Simulation summary

When monoclinic YGaAl<sub>2</sub>N<sub>4</sub> (P2/m) is calculated with SevenNet-l3i5 (machine-learned potential), the bulk elastic modulus is 214 GPa.